Computed values

formula & symmetry & theory & shortest Tc–F distance [Å] & shortest Ra–F distance [Å] \\
\hline
F₆RaTc & R3̄m & r²SCAN & 1.93 & 3.02 \\